Calculated properties

We ran PBEsol on HSE06 geometries on Hf in an interstitial position in Si (silicon) (charge +1, spin 3/2, about Td symmetry, nucleus: Si with 4 Si at 2.34 to 2.46 Å and 1 Hf at 2.80 Å, 2.8 Å from the atom with the most spin, mean of 6 alike) and found that its net spin on the atom (in its Voronoi cell) is 0.124 electrons.